Formula & Symmetry & Method & net spin moment [Bohr magnetons per atom] \\
\hline
NiLi$_5$Si$_2$O$_8$ & C2, monoclinic & PBE+U & 0.19 \\